Computed values

With DSH, we obtain for montroydite (mercury(II) oxide) (#62) a calculated smallest direct gap of 3.705 eV.
Calculations on Li2InICl2 (#121) with DFT (PBEsol) yield a calculated smallest direct gap of 2.762 eV.